Calculated properties

Q: What does PBE give for the neutral As vacancy in a sheet of GeAsSe (24-atom cell, chemical potentials of the pure elements) (remark: doubtful: it includes the strain energy of another functional's geometry)?
A: The energy of formation is 1.43 eV.

Q: What does PBE give for the neutral Zn vacancy (site 2 of 2) in Cd<sub>3</sub>Zn<sub>2</sub>S<sub>5</sub> (Cm, No. 8) (30-atom cell, chemical potentials of the pure elements)?
A: The energy of formation is 4.16 eV.

Task: estimate the PET-OMat-S (machine-learned potential) result for neutral antisite aluminum on the antimony sublattice (site 4 of 6) in InGaAl4Sb6 (No. 156) (36-atom supercell, elemental reference states).
Answer: energy of formation 1.61 eV

Task: estimate the PBE result for a neutral Mg vacancy in MgZn3O4 (P3m1) (under -2% of biaxial strain in the (0001) plane, 32-atom cell, from the pure elements) (remark: doubtful: it includes the strain energy of another functional's geometry).
Answer: energy of formation 8.11 eV

Task: estimate the r2SCAN result for the neutral Ge vacancy (site 2 of 3) in Si<sub>5</sub>C<sub>2</sub>Ge<sub>3</sub> (Cm, No. 8) (30-atom cell, chemical potentials of the pure elements).
Answer: energy of formation 2.16 eV

Task: estimate the PBEsol result for the neutral Ga self-interstitial in MAX-phase Nb<sub>2</sub>GaC (32-atom cell, chemical potentials of the pure elements) (remark: doubtful).
Answer: energy of formation 1.21 eV

Task: estimate the PBE result for neutral antisite Cd on the Te sublattice in zinc-blende CdTe (F-43m, No. 216) (Cd-rich limit, 32-atom supercell) (remark: doubtful: it includes the strain energy of another functional's geometry).
Answer: energy of formation 2.39 eV

Task: estimate the PBE result for a neutral O vacancy (site 6 of 6) in Zn3InAlO6 (R3m) (33-atom cell, from the pure elements) (remark: doubtful: it includes the strain energy of another functional's geometry).
Answer: energy of formation 3.91 eV

Q: What does SevenNet-l3i5 (machine-learned potential) give for neutral antisite Sc on the Co sublattice in ScZrCo<sub>4</sub> (F-43m, No. 216) (24-atom cell, chemical potentials of the pure elements)?
A: The energy of formation is 1.34 eV.

Q: What does MACE-MPA-0 (machine-learned potential) give for neutral antisite Cd on the Ga sublattice in Cd<sub>2</sub>InGa<sub>3</sub>O<sub>8</sub> (R-3m, No. 166) (28-atom cell, chemical potentials of the pure elements)?
A: The energy of formation is 3.43 eV.

Q: What does LDA give for the neutral Pb vacancy in PbCdBr<sub>4</sub> (P2/m, No. 10) (24-atom cell, chemical potentials of the pure elements) (remark: doubtful)?
A: The energy of formation is 3.83 eV.

Q: What does PBEsol give for the neutral Nb vacancy (site 3 of 3) in TaNb<sub>3</sub>N<sub>4</sub> (Pmm2, No. 25) (32-atom cell, chemical potentials of the pure elements)?
A: The energy of formation is 2.18 eV.

Task: estimate the r2SCAN result for the neutral Co vacancy in ThCoSi<sub>3</sub> (I4mm, No. 107) (25-atom cell, chemical potentials of the pure elements).
Answer: energy of formation 2.93 eV

Q: What does vdW-DF give for a neutral Zr-on-Hf antisite (site 4 of 4) in ZrHf2N4 (Pm) (28-atom cell, from the pure elements) (remark: doubtful: it includes the strain energy of another functional's geometry)?
A: The energy of formation is 0.22 eV.

Task: estimate the PBE+D3(BJ) result for a neutral S vacancy (V_S) (site 1 of 2) in ordered GaTe0.25Se0.25S0.5 (P3m1, trigonal) (32-atom supercell, elemental reference states).
Answer: energy of formation 3.38 eV

Task: estimate the PET-OMat-S (machine-learned potential) result for a neutral Al vacancy in Zr5Al2C3 (C2/m) (30-atom cell, from the pure elements).
Answer: energy of formation 2.18 eV